DFT results

| compound | symmetry | case | theory | average nearest-neighbour interatomic distance [Å] | separation of the film's two opposite outermost atomic planes [Å] | minimum distance between any two atoms [Å] |
|---|---|---|---|---|---|---|
| Mg₂ZnS₃ (11-20) | P-3m1 | d_slab = 7.3 Å | DFT (PBEsol) | 2.369 | 5.878 | 2.271 |